Simulation summary

ZrMo2O8 (C2/c), +2% uniaxial strain along [100], other dimensions held; PET-MAD-S 1.6 (machine-learned potential); strain energy: 2.867 meV per atom; uniaxial stress (+ tensile, − compressive): 3.535 GPa
Y2Au2SO3 (Pm); GGA-PBEsol; heat of formation: -1.94 eV atom⁻¹
wurtzite ZnSe (P63mc, hexagonal), (11-20) biaxial strain, ε = +1%; Stillinger-Weber (force field); strain energy: 1.487 meV per atom; average in-plane stress (tensile positive): 1.045 GPa
ZnAuTi2 (I4/mmm, tetragonal); PET-OMat-S (machine-learned potential); volume: 16.4 Å^3/atom
SnZn6Nb (P4/mmm, tetragonal), with the lattice vectors of NbPd6Sn; r²SCAN; density of states within about 0.2 eV of the Fermi energy: 0.344 states/eV per atom
orthorhombic PbCsBr3, uniaxially strained by +0.8% along [001]; r²SCAN (remark: without LO-TO splitting); highest phonon wavenumber at q = 0 (without LO–TO splitting): 147 cm⁻¹
Al2Mg6La (P4/mmm, tetragonal); HSE; density of states within about 0.2 eV of the Fermi energy: 0.296 states/eV per atom
Zn4Cd4S5Se3 (P3m1, trigonal); SCAN+rVV10; calculated energy band gap: 0.98 eV
AlIrNiTi (F-43m, cubic), external pressure of 8 GPa; r²SCAN; minimum optical phonon frequency ω_min at the Γ point (imaginary modes negative): 141.9 cm⁻¹
Zn2Si (Fm-3m), +1% biaxial strain in the (001) plane; DFT-LDA; minimum optical phonon frequency ω_min at the Γ point (imaginary modes negative): 132.9 cm⁻¹
Al3InSb4 (Pmm2, orthorhombic), uniaxially strained by +0.8% along [100]; r²SCAN; total (electronic + ionic) dielectric constant: 12.7
In5AlAs2Sb4 (P3m1); PET-OMat-S (machine-learned potential) (remark: without LO-TO splitting); highest phonon wavenumber at q = 0 (without LO–TO splitting): 328 cm⁻¹
ScY2Mg3 (P4/mmm, tetragonal); GGA-PBEsol (remark: without LO-TO splitting); highest phonon wavenumber at q = 0 (without LO–TO splitting): 244 cm⁻¹
Pb4GeSn3 (Cmm2), +3.6% uniaxial strain along [001], other dimensions held; r²SCAN; density of states within about 0.2 eV of the Fermi energy: 0.193 states/eV per atom; strain energy: 7.357 meV per atom; uniaxial stress (+ tensile, − compressive): 1.678 GPa
Pd2CuSn (I4/mmm); DFT-LDA; density of states within about 0.2 eV of the Fermi energy: 0.454 states/eV per atom; average vF: 6.815 10⁵ m/s
IrRbF6 (R-3m, rhombohedral); DFT-LDA; maximum site-projected spin moment: 1.219 Bohr magnetons
stannite Ag2ZnSiSe4 (I-42m); PET-OMat-S (machine-learned potential); volume: 24.9 Å^3/atom
tetragonal Pt2Si; HSE; heat of formation: -0.86 eV atom⁻¹ [measured: formation enthalpy = -213 kJ/mol (298 K)]
SnSiGe2 (P3m1, trigonal), uniaxial strain ∥ [1-100]: +4.5%, transverse dimensions constant; PET-OMat-S (machine-learned potential); strain energy: 15.70 meV per atom; uniaxial stress (+ tensile, − compressive): 4.212 GPa
MoSi2-type AlAu2, (110) biaxial strain, ε = +1%; PET-OMAD-S (machine-learned potential) (remark: without LO-TO splitting); highest phonon wavenumber at q = 0 (without LO–TO splitting): 216 cm⁻¹
AlIn4PSb4 (R3m, rhombohedral), with the lattice vectors of Ga4AlPSb4; HSE (remark: doubtful); calculated energy band gap: 0.29 eV
Al5Ti3 (Fmm2, orthorhombic); OFR2; heat of formation: -0.22 eV atom⁻¹
TiSe (P63/mmc, hexagonal); HSE; density of states within about 0.4 eV of the Fermi energy: 0.392 states/eV per atom
KAlSbH (R3m); PBEsol+D4; elastic-constant Debye temperature TD: 263.3 K
Bi2AuGa (R3m, rhombohedral), external pressure of 3 GPa; HSE; minimum optical phonon frequency ω_min at the Γ point (imaginary modes negative): 22.74 cm⁻¹
Bi6S2Se2Te5 (C2/m, monoclinic); mBJ; calculated energy band gap: 0.92 eV
In2B6N5P3 (P3m1, trigonal); PET-OMat-S (machine-learned potential); C11: 139.1 GPa; C12: 230.5 GPa; C13: 71.96 GPa; C33: 498.9 GPa; C44: 61.35 GPa
HfSnO4 (Cmmm), -4.5% biaxial strain in the (001) plane; DD-r²SCANH; calculated minimum vertical band gap: 5.407 eV
RuAg (Pm-3m); r²SCAN; calculated energy band gap: 0.00 eV
VS2 (P42/mnm, tetragonal); r²SCAN; density of states within about 0.2 eV of the Fermi energy: 0.807 states/eV per atom
AuGaSe2 (P42/m); DD-RSH-CAM; calculated energy band gap: 3.91 eV
AlZnFe3Ca (P2/m, monoclinic); GGA-PBEsol; K0: 98 GPa